Calculated properties

According to GFN1-xTB (tight binding), Ge₂C (space group C222₁) has a bulk modulus B of 107 GPa. According to SevenNet-l3i5 (machine-learned potential), Hf₃TiC₂O₂ (space group P3̄m1) has a bulk modulus B of 215 GPa.